compound & space group & functional & result \\
\hline
BaAu₂Si & R3m, no. 160 & r2SCAN meta-GGA & electronic DOS in a window of about ±0.2 eV centered on the Fermi energy 0.484 states/eV per atom; mean Fermi velocity ⟨vF⟩ 5.702 10⁵ m/s \\
Sn4Cd3PbSe2Te6 & Pm & DFT (PBEsol) & mean Cd-site bond distance (CN = 6) 3.003 angstrom \\